Calculated properties

| compound | space group | theory | remark | result |
|---|---|---|---|---|
| CoCmO₃ | R3̄c, No. 167 | HSE06 | - | theoretical smallest direct band-gap energy Eg,dir 2.67 eV; theoretical band gap in the presence of spin-orbit coupling 2.13 eV |
| Y₂SeS₂ | Immm, No. 71 | HSE06 | - | theoretical smallest direct band-gap energy Eg,dir 3.11 eV; theoretical band gap in the presence of spin-orbit coupling 2.67 eV |
| Na₃DyY₂S₆ | C2/m, No. 12 | r2SCAN | 4f levels left out | theoretical smallest direct band-gap energy Eg,dir 3.04 eV |
| RbAgO₂ | Cmcm, No. 63 | HSE06 | - | theoretical smallest direct band-gap energy Eg,dir 3.16 eV; theoretical band gap in the presence of spin-orbit coupling 2.75 eV |
| Lu₅Re₂O₁₂ | C2/m, No. 12 | HSE06 | - | theoretical smallest direct band-gap energy Eg,dir 0.62 eV |
| K₂Cr₂SnS₆ | C2/m, No. 12 | HSE06 | - | theoretical smallest direct band-gap energy Eg,dir 2.80 eV; theoretical band gap in the presence of spin-orbit coupling 2.58 eV |
| BaGdZn₃GaO₇ | P6₃mc, No. 186 | HSE06 | - | theoretical smallest direct band-gap energy Eg,dir 3.88 eV |
| C₄H₁₀HgS₂ | C2/c, No. 15 | HSE06 | - | theoretical smallest direct band-gap energy Eg,dir 4.04 eV; theoretical band gap in the presence of spin-orbit coupling 3.95 eV; theoretical lowest direct energy gap with spin–orbit effects 4.04 eV |